Simulation summary

compound & space group & system & theory & remark & result \\
\hline
AlMe2Cl adsorbed on hydroxylated α-Al2O3(0001), with 5.1 terminal OH and 5.1 bridging OH per nm² & - & coverage 0.73 per nm², intact & r²SCAN+rVV10 & not checked against measurements; counts from the monomer, though the vapour can be largely dimers & binding energy to the surface (negative if bound) -1.89 eV \\
the gas-phase dissociative ionization e⁻ + GeH2(AsH3) → GeH(AsH3) + H⁺ + 2 e⁻ & - & - & CCSD(T)//ωB97X-D3(BJ) & not checked against measurements & 0 K thermochemical threshold energy 16.56 eV \\
transition state of the gas-phase reaction Hf(MeCp)2(CH3)2 + HOSiH2OSiH2OH → Hf(OSiH2OSiH2OH)(MeCp)2(CH3) + CH4 & - & singlet path; second reactant: a molecular model of a pair of neighbouring silanols; surface modeled: silica & ωB97X-D3(BJ) & - & imaginary frequency magnitude 398 1/cm; r_Hf–H (extra reactant–reactant bond) 2.24 Å; Mayer bond order of the additional Hf–H bond between the two reactants 0.16; Hirshfeld fragment charge (first reactant) 0.07 e \\
gas-phase dissociative electron attachment e⁻ + WCpH → WCp + H⁻ & - & - & PBE0-D3(BJ)//ωB97X-D3(BJ) & not checked against measurements; a ground state's spin is unsure; a structure keeps a stray imaginary mode & 0 K thermochemical threshold energy 2.85 eV \\
gaseous CrBr2 & - & name: chromium dibromide & ωB97M-V without VV10//ωB97X-D3(BJ) & - & electric dipole moment 2.34 D \\
the reaction SiH2I2* → SiHI2* + H* on Cu(111) & - & - & rev-vdW-DF2 & this method missed its lab check; the barrier may be far too high, as the path may not begin at the reactant's lowest pose; it probably has a faster way to split; only an estimate, as no saddle converged; a reactant or product has no intact minimum & apparent activation energy relative to the gas-phase reactant -1.53 eV \\
gas-phase DEA pathway of RuCl₂(CO)₃ with RuCl₂(CO)₂⁻ as the ionic fragment and CO as the neutral fragment & - & - & B2GP-PLYP-D3(BJ)//ωB97X-D3(BJ) & not checked against measurements & 0 K thermochemical threshold energy -1.88 eV \\
subsurface interstitial B under the Ru/Si-terminated CsCl-type RuSi(110) surface & - & B areal density 1.4 nm⁻², energetically preferred site in the top 2.15 Å of the solid & r²SCAN+rVV10 on rescaled rev-vdW-DF2 geometries & the same calculation in rev-vdW-DF2 missed its lab check on pure metals; a host atom moved far off its site & energy change on absorbing one boron atom from BH₃ gas, leaving 3/2 H₂ in the gas phase (negative if energy is released) 0.25 eV; energy relative to the B adatom 0.19 eV \\
Si₃H₈* → SiH₃SiH₂SiH₂* + H* on Si-terminated CoSi₂(111) with 16.1 Si/nm² preadsorbed & - & A = 1.12 nm² & harmonic transition-state theory on RPBE//rev-vdW-DF2 & - & 300 °C reverse rate constant per site at unit coverages, log10(k/s⁻¹) 0.4; log₁₀ of the surface reaction probability per collision from the gas phase at 300 °C -12.7 \\
amorphous ZrO2 on amorphous Al2O3 & - & O atom (bonded to 3 Al at 1.78 to 1.84 Å; 3.4 Å from the defect's centre; 4.6 Å into the amorphous Al2O3 from the interface) at an O vacancy (charge +2; 5.2 Å into the amorphous Al2O3 from the interface) in a stack & PBEsol ΔSCF on HSE06 geometries & atoms' shifts narrowly missed their lab check; one small model of the interface; includes a wider rearrangement of the stack & defect-induced shift in the O 1s binding energy of the same atom 1.64 eV; O 1s binding-energy shift excluding final-state screening, vs. the same atom with no defect 1.39 eV; final-state term of ΔEB(O 1s) relative to the same atom in the defect-free model 0.25 eV \\
Si dangling bond (backed by two Ge and one O) with added SH near the interface of HfO2/SiO2 on Si0.75Ge0.25(001) strained to Si & - & d = 0.4 Å from interface 4 into Si₀.₇₅Ge₀.₂₅, lower Si₀.₇₅Ge₀.₂₅(001)/SiO₂ interface & r2SCAN & one site in one model; shallow levels aren't counted; a lower structure may be missing & charge state stable throughout the band gap of Si₀.₇₅Ge₀.₂₅ 0.00 e \\
zincblende aluminium arsenide & - & Mgᵢ center, net charge +2 per defect, number density 1 x 10^20/cm^3, scattering by free charge carriers excluded & r²SCAN + T-matrix and Boltzmann transport & this method missed its lab check on dopants that give free carriers; the defect's scattering is probably a little low & mean phonon-defect scattering rate at 0.5 THz (force-constant perturbation only) 0.0052 ns⁻¹; mean phonon-defect scattering rate at 1 THz (force-constant perturbation only) 0.11 ns⁻¹; mean phonon-defect scattering rate at 1.5 THz (force-constant perturbation only) 0.79 ns⁻¹; mean phonon-defect scattering rate at 2 THz (force-constant perturbation only) 4.0 ns⁻¹; mean phonon-defect scattering rate at 3 THz (force-constant perturbation only) 52 ns⁻¹; mean phonon-defect scattering rate at 4 THz (force-constant perturbation only) 97 ns⁻¹ \\
tantalum monocarbide (TaC) & No. 225 & H at a vacancy trap on the C sublattice, H coordinated by 6 Ta & r2SCAN & - & energy quantum of the softest of the three localised hydrogen vibrations with the host held fixed 71 meV; H LVM energy (middle of 3 modes, fixed host) 71 meV; highest vibrational mode energy ħω of H (host atoms fixed) 71 meV \\
acetic acid adsorbed on θ-TaN(0001), with a full layer of NH in the places of the next N & - & associative (non-dissociative) adsorption at 1.12 nm⁻² & rev-vdW-DF2 & not checked against measurements; an idealized termination & binding energy to the surface (negative if bound) -0.45 eV \\
an isolated pair of neutral Tc and Sb atoms & - & lowest electronic state found, head-on collision, by centre-of-mass energy & scalar-relativistic PBE0 & not checked against measurements & distance of closest approach r0 at E = 1 eV 1.981 Å; distance of closest approach r0 at E = 3 eV 1.895 Å; distance of closest approach r0 at E = 10 eV 1.724 Å; distance of closest approach r0 at E = 30 eV 1.506 Å; distance of closest approach r0 at E = 100 eV 1.220 Å; distance of closest approach r0 at E = 300 eV 0.956 Å \\
fluorinated monoclinic ZrO2(-111), with 18.0 F per nm² & - & reaction Zr(HCOO)2* + F* + HCOOH(g) → Zr(HCOO)3* + HF(g) at a top Zr atom (originally bonded to already come out onto the surface, 6.4 Å from its site, and has 6 F), in a rebuilt form of the surface, 1.33 nm² cell & r²SCAN+rVV10 & not checked against measurements; includes a rearrangement of the surface; the surface has many rebuilt forms, and lower ones may exist; the surface is metastable, as it has a lower form & ΔE_rxn for the ligand-uptake step 0.03 eV \\